Simulation summary

gaseous SiH2(OMe)⁻, singlet, anion of: dihydrido(methoxo)silicon by ωB97X-D3(BJ) → net Hirshfeld charge on the Si atom -0.28 e, Hirshfeld charge per terminal H on the central Si atom -0.17 e, total Hirshfeld charge of the OCH₃ ligand -0.38 e